Q: What does LAK ΔSCF on r2SCAN geometries give for an O atom (of a hydroxyl; neighbours Zn at 2.06 Å (which has 4 O), In at 2.11 Å (5 O), Zn at 2.26 Å (5 O); H at 0.978 Å; 0.98 Å from the defect) at interstitial H (charge +1; as a hydroxyl; nearest metals Zn at 2.2 Å, Ga at 2.4 Å, Zn at 2.6 Å, Zn at 2.7 Å and In at 2.7 Å) in amorphous InGaZnO4 generated with a cooling rate of 270 K/ps (remark: a learned potential made the glass; without the cell's charged background, about 0.2 eV higher per unit of positive charge)?
A: The core-level O 1s binding-energy shift (relative to its element's mean in the defect-free film) is 1.36 eV.

Q: What does RPBE ΔSCF on r2SCAN+rVV10 geometries give for an O atom (bonded to H and C, and to Ti of the surface) of intact adsorbed EtCOOH on bare C54-TiSi2(001) (coverage 0.64 per nm²) (remark: not checked against measurements; the thin slab distorts; the surface is metastable, as it has a lower form; a bond of the surface opens)?
A: The core-level O 1s binding-energy shift (relative to O bonded to H and C in gaseous EtCOOH, after adding the adsorbate-free surface's work function) is -2.47 eV.

Q: What does r2SCAN ΔSCF on HSE06 geometries give for an O atom (bonded to 1 H at 0.97 Å, 2 Zn at 2.10 to 2.12 Å and 1 Hf at 2.25 Å; bonded to the added H; 1.3 Å into the amorphous InGaZn4O7 from the interface) at an O vacancy with added 2 H (charge +4; 1.2 Å into the amorphous InGaZn4O7 from the interface) in a stack of amorphous InGaZn4O7 capped with amorphous HfO2 (remark: atoms' shifts narrowly missed their lab check; one small model of the interface; includes a wider rearrangement of the stack; the passivant doesn't stay bonded at the defect)?
A: The core-level O 1s binding-energy shift (relative to the same atom without the defect) is 2.82 eV.

Task: estimate the PBEsol ΔSCF on HSE06 geometries result for the mean line of the regular O atoms inside the amorphous SiO2 in a stack of amorphous HfO2 on amorphous SiO2 (model 2) (remark: one small model of the interface; includes this model's interface dipole).
Answer: core-level O 1s binding-energy shift (relative to the mean line inside the amorphous HfO2) 1.84 eV

Task: estimate the HSE06 ΔSCF result for an O atom (bonded to 2 Si at 1.63 Å with an angle of 127°; 2.7 Å from the defect's centre; 2.9 Å into the amorphous SiO2 from the interface) at a Si dangling bond (backed by three Si, a model of the Pb1 centre) with added OH (charge 0; 0.5 Å into the amorphous SiO2 from the interface) in a stack of SiO2 on Si(001) (remark: atoms' shifts narrowly missed their lab check; one small model of the interface).
Answer: core-level O 1s binding-energy shift (relative to the mean line inside the amorphous SiO2 without the defect) 0.05 eV

Q: What does PBEsol ΔSCF on r2SCAN+rVV10 geometries give for an O atom (in C5H7O2; bonded to C, and to Hf of the surface; one of 2 alike) of reacted acetylacetone (enol) (split into C5H7O2 (on Hf) and H (on O)) on bare monoclinic HfO2(-111) (coverage 0.76 per nm²) (remark: not checked against measurements; other products may be lower)?
A: The core-level O 1s binding-energy shift (relative to O bonded to C in gaseous Hacac) is -0.45 eV.

Task: estimate the r2SCAN ΔSCF result for substitutional sulfur on the oxygen site in HfZrO4 (hafnium zirconate) (space group No. 7) (polar orthorhombic phase, Hf and Zr in alternate (001) planes, charge +2, on the O site with 2 Hf at 2.04 to 2.13 Å and 1 Zr at 2.17 Å, atom: O with 1 S at 1.70 Å, 1 Hf at 2.09 Å and 1 Zr at 2.23 Å, 1.7 Å from the defect) (remark: such values missed their lab check).
Answer: core-level O 1s binding-energy shift (relative to the same site in the perfect crystal) 2.46 eV, core-level O 1s binding-energy shift (relative to the mean over O's sites in the perfect crystal) 2.24 eV, initial-state part of the O 1s shift (relative to the same site in the perfect crystal) 2.52 eV and final-state (screening) part of the O 1s shift (relative to the same site in the perfect crystal) -0.06 eV

Q: What does HSE06 ΔSCF give for an O atom (bonded to 3 Hf at 1.95 to 2.23 Å; 0.1 Å into the amorphous SiO2 from the SiO2/HfO2 interface nearest the channel's lower face) in a stack of HfO2/SiO2 on Si0.75Ge0.25(001) pseudomorphically strained to Si (remark: atoms' shifts narrowly missed their lab check; one small model of the interface; the alloy is an ordered stand-in)?
A: The core-level O 1s binding-energy shift (relative to the mean line inside the amorphous SiO2 on the channel's upper face) is -1.05 eV.

Task: estimate the r2SCAN ΔSCF result for an O atom (neighbours Zn at 2.02 Å (which has 4 O), In at 2.06 Å (4 O), In at 2.22 Å (6 O), Zn at 2.22 Å (5 O); 2.63 Å from the defect) at an O vacancy holding two H (charge 0; as two H on metals; the missing O was bonded to 1 In and 3 Zn; nearest metals Zn at 1.9 Å, Zn at 2.1 Å, In at 2.1 Å, Zn at 2.8 Å and Zn at 3.3 Å) in amorphous InGaZnO_x (In/Ga/Zn molar ratio 3/1/1) (remark: not checked against measurements; a learned potential made the glass).
Answer: core-level O 1s binding-energy shift (relative to its element's mean in the defect-free film) -0.01 eV

Task: estimate the LAK ΔSCF on r2SCAN geometries result for an O atom (neighbours Ga at 1.87 Å (which has 4 O), Ga at 1.89 Å (5 O), Ga at 2.07 Å (6 O), Ga at 2.32 Å (5 O)) in amorphous Ga2O3 (defect-free, quenched sample 4) (remark: not checked against measurements; a learned potential made the glass).
Answer: core-level O 1s binding-energy shift (relative to its element's mean in the defect-free film) -0.02 eV

Q: What does r2SCAN ΔSCF on HSE06 geometries give for an O atom (bonded to 1 C at 1.47 Å and 1 Si at 1.64 Å with an angle of 115°; bonded to the added C; 0.8 Å into the amorphous SiO2 from the interface at the Si face (0001) of 4H-SiC) at interstitial C (charge 0; 1.0 Å into the amorphous SiO2 from the interface at the Si face (0001) of 4H-SiC) in a stack of SiO2 on the (0001) and (000-1) surfaces of 4H-SiC (remark: atoms' shifts narrowly missed their lab check; one small model of the interface; a bond of the stack has broken)?
A: The core-level O 1s binding-energy shift (relative to the same atom without the defect) is -0.41 eV.

Task: estimate the r2SCAN ΔSCF on r2SCAN+rVV10 geometries result for an O atom (in C5H13AlO; bonded to C and Al, and to Si of the surface) of reacted AlMe2(OiPr) (turned into C5H13AlFO (with F from the slab, on Si)) on Si(100)-(2×1) with two F atoms per dimer, one at each end (θ = 0.85 nm⁻²) (remark: not checked against measurements; other products may be lower).
Answer: core-level O 1s binding-energy shift (relative to O bonded to C and Al in gaseous AlMe2(OiPr)) 1.86 eV, initial-state part of the O 1s shift (relative to O bonded to C and Al in gaseous AlMe2(OiPr)) 3.74 eV and final-state (screening) part of the O 1s shift (relative to O bonded to C and Al in gaseous AlMe2(OiPr)) -1.88 eV

Q: What does PBEsol ΔSCF on r2SCAN geometries give for a sodium–fluorine defect pair (Na_{Zn}–F_{O}) in ZnO (zinc(II) oxide) (charge 0, atom: O with 3 Zn at 1.91 to 1.92 Å and 1 Na at 2.16 Å, 2.2 Å from the defect) (remark: such values missed their lab check)?
A: The core-level O 1s binding-energy shift (relative to the perfect crystal) is -0.70 eV.

Task: estimate the r2SCAN ΔSCF result for interstitial carbon in alpha-aluminium oxide (charge 0, atom: O with 1 C at 1.31 Å and 2 Al at 1.78 to 2.20 Å, 1.3 Å from the defect) (remark: such values missed their lab check).
Answer: core-level O 1s binding-energy shift (relative to the perfect crystal) 0.59 eV, initial-state part of the O 1s shift (relative to the perfect crystal) 0.86 eV and final-state (screening) part of the O 1s shift (relative to the perfect crystal) -0.27 eV

Task: estimate the PBEsol ΔSCF on r2SCAN geometries result for an O atom (bonded to 4 Hf at 2.09 to 2.58 Å; 2.4 Å from the defect's centre; 4.0 Å into the amorphous HfO2 from the electrode's outer plane) at an O vacancy (4.5 Å into the amorphous HfO2 from the electrode's outer plane) in a stack of metal-insulator-metal stack of amorphous HfO2 and amorphous SiO2 with TiN(001) electrodes (oxygen excess of 1.7 nm⁻²) (remark: atoms' shifts narrowly missed their lab check; one small model of the interface; a lower structure may be missing).
Answer: core-level O 1s binding-energy shift (relative to the same atom without the defect) -0.05 eV, initial-state part of the O 1s shift (relative to the same atom without the defect) 0.06 eV and final-state (screening) part of the O 1s shift (relative to the same atom without the defect) -0.11 eV

Q: What does PBEsol ΔSCF on r2SCAN geometries give for substitutional sulfur on the oxygen site in cubic indium sesquioxide (charge +2, atom: O with 1 S at 1.68 Å and 2 In at 2.27 to 2.29 Å, 1.7 Å from the defect) (remark: such values missed their lab check)?
A: The core-level O 1s binding-energy shift (relative to the perfect crystal) is 2.40 eV.

Q: What does r2SCAN ΔSCF on r2SCAN+rVV10 geometries give for an O atom (bonded to O, and to Ru of the surface) of intact adsorbed O2 on Ru(0001), with a full layer of H in fcc hollows (coverage 0.99 per nm²) (remark: not checked against measurements; at best metastable, as a reacted form is lower; a bond of the surface opens)?
A: The core-level O 1s binding-energy shift (relative to O bonded to 2 H in gaseous H2O, after adding the adsorbate-free surface's work function) is -4.55 eV, the initial-state part of the O 1s shift (relative to O bonded to 2 H in gaseous H2O, after adding the adsorbate-free surface's work function) is 1.53 eV and the final-state (screening) part of the O 1s shift (relative to O bonded to 2 H in gaseous H2O, after adding the adsorbate-free surface's work function) is -6.08 eV.

Q: What does r2SCAN ΔSCF on HSE06 geometries give for an O atom (bonded to 2 Si at 1.65 to 1.68 Å with an angle of 131°; 3.2 Å from the defect's centre; 1.4 Å into the amorphous SiO2 from the Si/SiO2 interface at the channel's upper face) at a Si dangling bond (backed by three Si) (charge 0; spin moment 1 μB; 0.7 Å into the Si from the Si/SiO2 interface at the channel's upper face) in a stack of La-doped HfO2/SiO2/Si(001) (remark: atoms' shifts narrowly missed their lab check; one small model of the interface; the mean of any spin-split line)?
A: The core-level O 1s binding-energy shift (relative to the same atom without the defect) is -0.05 eV.

Q: What does HSE06 ΔSCF on r2SCAN+rVV10 geometries give for an O atom (in Cl3HOTa; bonded to H and Ta; accepting an H bond from O) of the adsorbed product of the step O-TaCl4* + H2O → O-TaCl3(OH)* + HCl (earlier: TaCl5 binds at O-H and loses Cl as HCl) on α-cristobalite SiO2(101) slab with single (Q3) silanols at a coverage of 4.9 nm⁻² (θ = 0.61 nm⁻²) (remark: not checked against measurements; the product may have lower forms)?
A: The core-level O 1s binding-energy shift (relative to O bonded to 2 H in gaseous H2O) is -1.64 eV.

Task: estimate the HSE06 ΔSCF result for an O atom (bonded to 3 Al at 1.81 to 1.98 Å; 4.8 Å from the defect's centre; 1.0 Å into the amorphous Al2O3 from the interface) at an O vacancy (charge 0; 2.0 Å into the amorphous Al2O3 from the interface) in a stack of amorphous InGaZnO4 capped with amorphous Al2O3 (remark: atoms' shifts narrowly missed their lab check; one small model of the interface; includes a wider rearrangement of the stack; the band offset between the layers probably has the wrong sign).
Answer: core-level O 1s binding-energy shift (relative to the mean line inside the amorphous InGaZnO4 without the defect) 1.09 eV

Task: estimate the LAK ΔSCF on r2SCAN geometries result for an O atom (of a hydroxyl; neighbours Zn at 1.98 Å (which has 5 O), Zn at 2.05 Å (4 O), In at 2.33 Å (6 O); H at 1.002 Å; 1.0 Å from the defect) at interstitial H (charge +1; as a hydroxyl; nearest metals Zn at 2.2 Å, Zn at 2.4 Å, Zn at 2.5 Å, Ga at 2.5 Å and In at 2.7 Å) in amorphous In-Ga-Zn oxide (In:Ga:Zn = 1:1:2) (remark: a learned potential made the glass; without the cell's charged background, about 0.2 eV higher per unit of positive charge).
Answer: core-level O 1s binding-energy shift (relative to its element's mean in the defect-free film) 1.50 eV

Task: estimate the LAK ΔSCF on r2SCAN geometries result for an O atom (neighbours Ga at 1.80 Å (which has 4 O), Zn at 1.97 Å (4 O), In at 2.30 Å (6 O); 2.45 Å from the defect) at interstitial H (charge -1; as H on metal; nearest metals In at 1.8 Å, Ga at 2.4 Å, Zn at 2.6 Å, Zn at 2.7 Å and Ga at 3.3 Å) in amorphous InGaZnO_x (In/Ga/Zn molar ratio 1/1/4) (remark: not checked against measurements; a learned potential made the glass; usually not the lowest form at this charge; without the cell's charged background, about 0.2 eV higher per unit of positive charge).
Answer: core-level O 1s binding-energy shift (relative to its element's mean in the defect-free film) -0.30 eV

Q: What does HSE06 ΔSCF on r2SCAN+rVV10 geometries give for an O atom (in C5H9O2; bonded to C, and to Zr of the surface; accepting an H bond from O; one of 2 alike) of reacted tBuCOOH (split into C5H9O2 (on Zr) and H (on O)) on hydroxylated (-111) face of monoclinic-phase ZrO2 bearing 4.5 bridging OH groups per square nanometer (θ = 0.75 nm⁻²) (remark: not checked against measurements; other products may be lower)?
A: The core-level O 1s binding-energy shift (relative to O bonded to C in gaseous tBuCOOH) is -1.36 eV.

Task: estimate the HSE06 ΔSCF on r2SCAN geometries result for an O atom (neighbours Ga at 1.84 Å (which has 5 O), In at 2.06 Å (6 O), In at 2.17 Å (6 O)) in amorphous InGaZnO_x (In/Ga/Zn molar ratio 4/1/1) (sample 2, generated by quenching, no defect introduced) (remark: not checked against measurements; a learned potential made the glass).
Answer: core-level O 1s binding-energy shift (relative to its element's mean in the defect-free film) -0.26 eV